First-principles data

[r2SCAN] Sr3NiCu2 intermetallic (Cmcm, no. 63): elastic shear modulus = 17 GPa, Young's modulus E = 43 GPa
[derived from HSE06, and from the study of a defect (r2SCAN, against HSE06's band edges)] benitoite-type BaSi4O9, hydrogen interstitial (H_i): ΔE_f(H⁺) for E_F at the donor level of hydrogen = 2.52 eV
[r2SCAN] YHfAg6 intermetallic (P4mm, no. 99): elastic shear modulus = 28 GPa, Young's modulus E = 77 GPa
[r2SCAN] FeNiGe (F-43m): crystal density = 7.31 g/cm^3, energy above the convex hull of competing phases = 101 meV atom⁻¹, crystal binding energy relative to isolated atoms = 4.48 eV atom⁻¹, Fermi-level density of states = 0.35 per eV per atom
[r2SCAN] Sr7EuAg8(AsO4)8 (Cm, no. 8) (remark: the magnetic order is undecided): maximum on-site magnetic moment = 6.51 μB, net magnetization = 0.09 T, energy advantage of parallel spin alignment over the best alternative arrangement = 0.0 meV per magnetic atom
[r2SCAN+rVV10] Cd6Te5S (P-42_1m, no. 113): ΔH_f = -0.55 eV atom⁻¹
[r2SCAN] ZrAuZn intermetallic (P6_3/mmc, no. 194), (0001) surface: surface energy γ = 1.41 J/m^2
[r2SCAN] Pb2Ta2O7 (lead pyrotantalate) (P2/c, no. 13), (100) surface: surface energy γ = 0.46 J/m^2
[r2SCAN] SrAl3 intermetallic (Cmcm, no. 63), (001) surface: E_vac − E_F = 3.58 eV
[r2SCAN] HfNb2C2 (R-3m), dilute Cu solute: solution energy of Cu = 2.76 eV, dissolution energy of copper at saturation = 2.81 eV, Cu impurity relaxation volume Ω_rel = 9.2 Å3, enthalpy of solution at saturation relative to that from the pure element = 0.05 eV
[r2SCAN] lanthanum ruthenium rhodium germanide La2RuRhGe2 (P-4m2, no. 115): ΔH_f = -0.86 eV atom⁻¹
[r2SCAN] FeCo8 intermetallic (P-31m, no. 162): maximum on-site magnetic moment = 2.88 μB, net magnetization = 2.06 T, abs(P(E_F)) = 62 %, energy advantage of parallel spin alignment over the best alternative arrangement = 123 meV per magnetic atom
[r2SCAN+rVV10] magnesium zinc oxide Mg5Zn7O12 (Pm, no. 6): net magnetic moment μ = 0.00 μB per atom
[r2SCAN+rVV10] Zn2SiS4 (Pnma), (101) surface: surface energy γ = 0.54 J/m^2
[r2SCAN+rVV10] barium lead oxide Ba3Pb2O3 (I4/mmm, no. 139): theoretical band-gap energy = 0.00 eV
[r2SCAN+rVV10] BSe (R-3m): volume per atom = 16.2 Å^3/atom